Computed values

Crystal & Symmetry & Case & Method & Remark & Result \\
\hline
HfO2 & Pca21 & N on O's site, on the O site with 4 Hf neighbours at a mean 2.18 Å, net spin 0 μB at charge +7 and 1 μB at charge +6 & hybrid DFT (HSE06) & it has rearranged away from the named sites; one charge is never the lowest (negative U); an unsure charge correction; a lower structure may be missing & trap level E_t − E_v (6+/7+) 1.36 eV; trap depth E_c − E_t (6+/7+) 4.73 eV \\
alpha-Al2O3 & - & carbon-vacancy pair (C_O–V_O), total magnetic moment 1 μB for q = +1 and 0 μB for q = 0, metastable configuration at q = +1 & DFT (r2SCAN) & this method missed its lab check & trap level E_t − E_v (0/+) 3.28 eV; trap depth E_c − E_t (0/+) 3.87 eV \\
HfZrO4 & Pc & vacancy of O next to interstitial H, on the O site with 2 Hf + 1 Zr neighbours at a mean 2.11 Å, net spin 1 μB at charge +2 and 0 μB at charge +1, in a metastable form at charge +2 & hybrid DFT (HSE06) & one charge is never the lowest (negative U); the pair isn't bound at some charges; the host itself traps this carrier about as well & trap level E_t − E_v (+/2+) 0.32 eV; trap depth E_c − E_t (+/2+) 5.29 eV \\